* MoNbTe8V2 [Pmm2], point defect H_{i}^0, supercell of 24 atoms: hybrid DFT (HSE06) density of electronic states g(E) within roughly 0.4 eV on either side of the Fermi level 0.208 states/eV per atom, spin polarization near the Fermi level 58.35 %, total spin moment ms of the cell 3.057 μB, highest spin magnetic moment among all atomic sites 1.659 μB